Computed values

Crystal  Case  Functional  Remark  Lowest resonant phonon-scattering frequency, sharp or broad, from the scattering phase shifts [THz]
B3 AlP  C atom occupying an Al lattice site (C_{Al}), in the q = +1 charge state  PBEsol (partly with r2SCAN force constants) + T-matrix  not checked against measurements; the defect's scattering is probably a little low; a charged defect's resonance can depend on the cell's size  6.1